According to r2SCAN-D4/SMD//B3LYP-D4, F⁻ attack on B(OH)₂–OSi(OH)₃ with B–O bond rupture in water (molecular model of borosilicate glass) (4 additional explicit H₂O, etchant at 1 mol L⁻¹, associative reaction path) (remark: this method missed its lab check) has a Gibbs free energy of the reactant complex relative to the separated reactants at 25 °C of -4.3 kJ mol⁻¹, a Gibbs free energy change at 25 °C from the separated reactants to transition state 1 (B-F bond-forming step) of 11.6 kJ mol⁻¹, a Gibbs free energy change for forming the intermediate adduct from the separated reactants at 25 °C of -16.0 kJ mol⁻¹, a Gibbs free energy change ΔG on going from the separated reactants to the second TS (B–O scission) at 25 °C of 42.6 kJ mol⁻¹ and a ΔG(separated reactants → product complex) at 25 °C of -5.8 kJ mol⁻¹. At the r2SCAN-D4/SMD//B3LYP-D4 level, the aqueous cleavage of the Si-H bond of Si(SiH3)2(OH)-H (a cluster model of silicon) by NH2O⁻ (3 further explicit waters, etchant at 1 mol/L, associative path) (remark: this method missed its lab check) shows a Gibbs free energy of the reactant complex relative to the separated reactants at 25 °C of -23.2 kJ mol⁻¹, a relative Gibbs energy of TS1 (Si-O bond forming and H transfer, 25 °C, separated reactants taken as zero) of 8.9 kJ mol⁻¹, a Gibbs free energy change for forming the intermediate adduct from the separated reactants at 25 °C of -8.1 kJ mol⁻¹, a free-energy change at 25 °C on going from the separated reactants to the second transition state (in which Si–H breaks and 2 H transfers occur) of 23.4 kJ mol⁻¹ and a ΔG(separated reactants → product complex) at 25 °C of -88.1 kJ mol⁻¹. According to ωB97M-V/C-PCM//B3LYP-D4, H₃PO₄-induced Ge–N bond rupture in the oxidized germanium nitride surface model GeF₃-NH₂ under aqueous conditions (3 additional explicit H₂O, etchant at 1 mol L⁻¹, associative reaction path) (remark: this method missed its lab check) has a Gibbs free energy of the reactant complex relative to the separated reactants at 25 °C of 32.8 kJ mol⁻¹, a relative Gibbs energy of intermediate 1 (adduct, 25 °C, separated reactants = 0) of -53.3 kJ mol⁻¹, a Gibbs free energy change ΔG on going from the separated reactants to the second TS (Ge–O bond formation) at 25 °C of -36.2 kJ mol⁻¹, a Gibbs energy ΔG of the 2nd intermediate (addition complex) relative to the infinitely separated reactants at 25 °C of -100.2 kJ mol⁻¹, a TS3 free energy relative to infinitely separated reactants (Ge–N scission with 3 H transfers, T = 25 °C) of -8.5 kJ mol⁻¹ and a ΔG(separated reactants → product complex) at 25 °C of -89.6 kJ mol⁻¹. According to PBE0-D3(BJ)/SMD//B3LYP-D4, the aqueous cleavage of the Si-O bond of Si(OH)3-OSi(OH)3 (a cluster model of SiO2) by H3PO4 (6 further explicit waters, etchant at 1 mol/L, associative path) (remark: this method missed its lab check) has a Gibbs free energy of the reactant complex relative to the separated reactants at 25 °C of -6.1 kJ mol⁻¹, a Gibbs free energy change at 25 °C from the separated reactants to transition state 1 (Si-O bond-forming step) of 59.9 kJ mol⁻¹, a Gibbs free energy change for forming the intermediate adduct from the separated reactants at 25 °C of 49.9 kJ mol⁻¹, a Gibbs free energy of TS2 (Si–O bond cleavage with H transfer) relative to the separated reactants at 25 °C of 59.6 kJ mol⁻¹ and a ΔG(separated reactants → product complex) at 25 °C of 5.7 kJ mol⁻¹. According to LC-ωPBE-D3(BJ)/SMD//B3LYP-D4, aqueous-phase hydrolysis of the B–N linkage in the cluster B(NH₂)₂-NHB(NH₂)₂ modelling boron nitride (model with 3 extra explicit waters, reacting associatively in pure water) (remark: this method missed its lab check) has a Gibbs free energy of the reactant complex relative to the separated reactants at 25 °C of 15.9 kJ mol⁻¹, a Gibbs free energy change at 25 °C from the separated reactants to transition state 1 (B-O bond-forming step) of 95.9 kJ mol⁻¹, a relative Gibbs energy of intermediate 1 (adduct, 25 °C, separated reactants = 0) of 12.3 kJ mol⁻¹, a Gibbs energy ΔG of the 2nd intermediate (addition complex) relative to the infinitely separated reactants at 25 °C of 39.0 kJ mol⁻¹, a G(INT3, adduct) − G(separated reactants) at 25 °C of 30.9 kJ mol⁻¹ and a free energy of the B–N bond-breaking transition state TS4 relative to the isolated reactants at 25 °C of 36.7 kJ mol⁻¹. According to ωB97M-V/C-PCM//B3LYP-D4, Si-N bond breaking by H2O in the water-solvated Si(OH)₃-N(CH₃)SiH₃ cluster model of SiCN (model with 3 extra explicit waters, reacting associatively in pure water) (remark: this method missed its lab check) has a Gibbs free energy of the reactant complex relative to the separated reactants at 25 °C of 13.7 kJ mol⁻¹, a Gibbs free energy change for forming the intermediate adduct from the separated reactants at 25 °C of 83.6 kJ mol⁻¹, a relative Gibbs energy of TS2 at 25 °C (Si-N cleavage and 3 H transfers, separated reactants set to zero) of 90.4 kJ mol⁻¹ and a ΔG(separated reactants → product complex) at 25 °C of -22.7 kJ mol⁻¹. According to PBE0-D3(BJ)/SMD//B3LYP-D4, the etch reaction of Ge(GeH₃)₃-GeH₃ with NH₄⁺/HF₂⁻ (germanium cluster model, Ge-Ge bond breaking, aqueous) (3 more waters included explicitly, 1 mol dm⁻³ etchant with its components already associated, proceeds directly with no adduct) (remark: this method missed its lab check) has a Gibbs free energy of the reactant complex relative to the separated reactants at 25 °C of 23.5 kJ mol⁻¹, a free-energy level of the transition state relative to the separated reactants, Ge-F bond making with Ge-Ge scission and H transfer, 25 °C of 174.4 kJ mol⁻¹ and a ΔG(separated reactants → product complex) at 25 °C of 71.2 kJ mol⁻¹. According to LC-ωPBE-D3(BJ)/SMD//B3LYP-D4, the aqueous cleavage of the B-O bond of BF2-OSi(OH)3 (a cluster model of borosilicate glass) by HO2⁻ (keeping its O-O bond) (3 additional explicit H₂O, etchant at 1 mol L⁻¹, associative reaction path) (remark: this method missed its lab check) has a Gibbs free energy of the reactant complex relative to the separated reactants at 25 °C of -24.3 kJ mol⁻¹, a relative Gibbs energy of intermediate 1 (adduct, 25 °C, separated reactants = 0) of -113.8 kJ mol⁻¹, a Gibbs energy ΔG of the 2nd intermediate (addition complex) relative to the infinitely separated reactants at 25 °C of -46.5 kJ mol⁻¹ and a ΔG(separated reactants → product complex) at 25 °C of -101.8 kJ mol⁻¹. According to PBE0-D3(BJ)/SMD//B3LYP-D4, the aqueous oxidation of the Si-H bond of SiH-H on an edge of a ten-atom cage cut from silicon and capped with H, as on a (100) face (a cluster model of silicon) by H2O2 with F⁻ (1 mol dm⁻³ preassociated etchant, 3 further water molecules treated explicitly, oxidation in more than one elementary step) (remark: this method missed its lab check) has a Gibbs free energy of the reactant complex relative to the separated reactants at 25 °C of 25.8 kJ mol⁻¹, a Gibbs energy change at 25 °C on going from the separated reactants to transition state 1 (Si-O formation accompanied by 2 H transfers) of 69.7 kJ mol⁻¹, a Gibbs free energy change for forming the intermediate adduct from the separated reactants at 25 °C of 70.0 kJ mol⁻¹, a ΔG‡ of TS2 for H transfer with O–H formation, Si–H cleavage and O–O cleavage at 25 °C, measured from the separated reactants of 109.0 kJ mol⁻¹ and a ΔG(separated reactants → product complex) at 25 °C of -398.2 kJ mol⁻¹. According to PBE0-D3(BJ)/SMD//B3LYP-D4, H₃O⁺-assisted hydrolysis of InCl₂(H₂O)–NHIn(OH)₂(H₂O) (a cluster mimicking InN) at the In–N bond in water (reactants plus 3 explicit H2O, etchant conc. 1 M, hydrolysis route) (remark: this method missed its lab check; includes the metal's uptake of water; the metal may hold too few waters; forms with a further bridge, which can be much lower, were left out) has a Gibbs free energy of the reactant complex relative to the separated reactants at 25 °C of -37.7 kJ mol⁻¹, a ΔGTS (relative to separated reactants, In-N breaking, H transfer, T = 25 °C) of 27.8 kJ mol⁻¹ and a ΔG(separated reactants → product complex) at 25 °C of -53.1 kJ mol⁻¹. At the ωB97M-V/C-PCM//B3LYP-D4 level, aqueous H₂O₂/NH₃ oxidation of the edge SiF₂-Si bond on an H-terminated Si10 cage representing Si(100) (1 mol dm⁻³ preassociated etchant, 3 further water molecules treated explicitly, oxidation in more than one elementary step) (remark: this method missed its lab check) shows a Gibbs free energy of the reactant complex relative to the separated reactants at 25 °C of 30.7 kJ mol⁻¹, a Gibbs energy change at 25 °C on going from the separated reactants to transition state 1 (Si-O formation accompanied by 2 H transfers) of 37.3 kJ mol⁻¹, a Gibbs free energy change for forming the intermediate adduct from the separated reactants at 25 °C of -3.2 kJ mol⁻¹, a free energy of the second transition state (formation of the Si-O bond with cleavage of the Si-Si and O-O bonds) with respect to the isolated reactants at 25 °C of 11.6 kJ mol⁻¹ and a ΔG(separated reactants → product complex) at 25 °C of -531.3 kJ mol⁻¹. According to ωB97M-V/C-PCM//B3LYP-D4, Si–Ge bond oxidation in SiH(GeH₃)(OH)-GeH₃ (SiGe cluster model) by aqueous H₂SO₅ (1 mol dm⁻³ preassociated etchant, 3 further water molecules treated explicitly, oxidation in more than one elementary step) (remark: this method missed its lab check) has a Gibbs free energy of the reactant complex relative to the separated reactants at 25 °C of 16.7 kJ mol⁻¹, a relative Gibbs energy of TS1 (Si-O bond forming and H transfer, 25 °C, separated reactants taken as zero) of 80.5 kJ mol⁻¹, a relative Gibbs energy of intermediate 1 (adduct, 25 °C, separated reactants = 0) of 61.0 kJ mol⁻¹, a G_rel of the 2nd TS (H transfer, 25 °C, reference: reactants at infinite separation) of 61.7 kJ mol⁻¹, a Gibbs energy ΔG of the 2nd intermediate (addition complex) relative to the infinitely separated reactants at 25 °C of 49.2 kJ mol⁻¹ and a ΔG(separated reactants → product complex) at 25 °C of -438.9 kJ mol⁻¹.